Simulation summary

Crystal & System & Functional & Remark & d(Al–O) at the TS (bond formed) [angstrom] & TS bond length of the Al–C bond that is cleaved [angstrom] & Minimum possible magnitude of the imaginary frequency at the saddle point [cm^-1] \\
\hline
silanol-terminated SiO$_2$(101) in the α-cristobalite structure, α$_{OH}$ = 4.9 OH/nm² (single silanols only) & reaction O-AlMeCl* + OH → O-AlCl(OH)* + Me (ligand's substitution by a radical; following O-H* + AlMe2Cl → O-AlMeCl* + CH4; the grafted Al is bonded to one O and one OH of the surface), surface supercell of 1.63 nm² & r2SCAN+rVV10 & the saddle may be that of another motion & 1.73 & 2.31 & 55 \\